DFT results

crystal	symmetry	theory	site moments without the 4f moments of Pm (Ce) [μB]
monoclinic Pm2CeRb3Se6	C2/m	r2SCAN+rVV10	1.01